First-principles data

## near-interface C_Si defect in SiO$_2$/4H-SiC(1-100), 0.3 Å deep in the a-SiO$_2$ layer measured from interface 1, bonded to 1 C and 3 O
TASK results
remark: one site in one model; involves a charge that breaks a bond of the interface's own; the same calculation in HSE06 missed its lab check
effective correlation energy U for defect charge q = 0: 3.94 eV

## As vacancy near the interface of Al$_2$O$_3$ on As-terminated In$_{0.5}$Ga$_{0.5}$As(001), site 3.8 Å inside In$_{0.5}$Ga$_{0.5}$As from interface 1, where the upper (001) face of In$_{0.5}$Ga$_{0.5}$As, terminated by As, meets Al$_2$O$_3$, with 2 Ga and 2 In nearest neighbours
TASK results
remark: one site in one model; the defect moves or rebonds away from this site; includes a wider rearrangement of the stack; not converged with the cell's size; the same calculation in HSE06 missed its lab check
effective correlation energy U for defect charge q = -2: -0.35 eV

## interstitial O atom in the vicinity of the a-Al$_2$O$_3$/a-InGaZnO$_4$ interface, site in a-InGaZnO$_4$ at 4.4 Å from interface no. 1, bound to 2 O in the +2 state and to 2 Ga plus 1 Zn in the -2 state
r2SCAN results
remark: one site in one model; includes a wider rearrangement of the stack; the defect moves or rebonds away from this site; its depth differs with its charge; the same calculation in HSE06 missed its lab check
effective correlation energy U for defect charge q = +1: -0.20 eV

## interstitial O$_2$ molecule in a-GaZnO with Ga:Zn = 1:2, at a void-side site where it stays a triplet O$_2$ at charge 0, held by O–Zn bonds of 2.46 Å and 2.36 Å
DD-PBE0 results
remark: a learned potential made the glass; not checked against measurements, and a related check on crystals missed; one site in one model
effective correlation energy U_eff: 0.55 eV

## interstitial O atom in the vicinity of the a-ZrO$_2$/a-Al$_2$O$_3$ interface, charge-dependent bonding (0: 2 Al + 1 O, -2: 4 Al), 5.5 Å within a-Al$_2$O$_3$ from interface 1
HISS results
remark: one site in one model; includes a wider rearrangement of the stack; not converged with the cell's size; the same calculation in HSE06 missed its lab check
effective correlation energy U for defect charge q = -1: -0.15 eV

## interstitial H near the interface of SiO2 on Si0.5Ge0.5(001) strained to Si, 1.1 Å into the amorphous SiO2 from interface 2, bonded to 1 O at charge +1, bonded to 1 Si at charge -1
HSE06 results
remark: one site in one model; its rebonding leaves an atom further out short of a bond; this method missed its lab check
effective correlation energy U for defect charge q = 0: 0.10 eV

## P on Si's site near the interface of SiO2 on Si(001) (model 3), within a-SiO$_2$, 1.5 Å beyond interface 2, first shell of 4 O
HSE06 results
remark: one site in one model; includes a wider rearrangement of the stack; not converged with the cell's size; this method missed its lab check
effective correlation energy U for defect charge q = 0: -0.11 eV

## interstitial O atom in the vicinity of the a-HfO$_2$/a-In$_2$O$_3$ interface, within the a-In$_2$O$_3$ film, 1.0 Å away from interface no. 1, (1 Hf, 2 In)-coordinated at net charge +2, (2 Hf, 2 In)-coordinated at net charge -2
HSE06 results
remark: one site in one model; the defect moves or rebonds away from this site; not converged with the cell's size; its depth differs with its charge; this method missed its lab check
effective correlation energy U for defect charge q = 0: 1.49 eV
effective correlation energy U for defect charge q = -1: -0.93 eV

## V_N defect in the interface region of SiO$_2$ on GaN(1-100), 3.3 Å from interface 1 on the GaN side, site with 4 Ga neighbors
r2SCAN results
remark: one site in one model; the same calculation in HSE06 missed its lab check
effective correlation energy U for defect charge q = +2: -0.02 eV
effective correlation energy U for defect charge q = +1: 2.38 eV
effective correlation energy U for defect charge q = 0: 0.13 eV

## gallium vacancy near the interface of Si$_3$N$_4$ with the two polar faces of Al$_{0.25}$Ga$_{0.75}$N, site 5.8 Å inside Al$_{0.25}$Ga$_{0.75}$N from interface 1, where the metal face (0001) of Al$_{0.25}$Ga$_{0.75}$N meets Si$_3$N$_4$, with 4 N nearest neighbours
TASK results
remark: one site in one model; the defect moves or rebonds away from this site; a broken-symmetry spin state; the same calculation in HSE06 missed its lab check
effective correlation energy U for defect charge q = +2: -0.40 eV
effective correlation energy U for defect charge q = +1: 0.02 eV

## gallium vacancy near the interface of SiO$_2$ with the two polar faces of Al$_{0.25}$Ga$_{0.75}$N, 3.9 Å inside Al$_{0.25}$Ga$_{0.75}$N from its N-polar (000-1) interface with SiO$_2$ (interface 2), bonded to 4 N
TASK results
remark: one site in one model; not converged with the cell's size; an unsure charge correction; the same calculation in HSE06 missed its lab check
effective correlation energy U for defect charge q = -1: 0.26 eV
effective correlation energy U for defect charge q = -2: 0.34 eV

## interstitial O atom in the vicinity of the a-HfO$_2$/a-Al$_2$O$_3$ interface, charge-dependent bonding (+2: 3 Hf + 1 O, -2: 4 Hf), 5.8 Å within a-HfO$_2$ from interface 1
HISS results
remark: one site in one model; includes a wider rearrangement of the stack; the defect moves or rebonds away from this site; not converged with the cell's size; its depth differs with its charge; the same calculation in HSE06 missed its lab check
effective correlation energy U for defect charge q = 0: 0.95 eV
effective correlation energy U for defect charge q = -1: -0.92 eV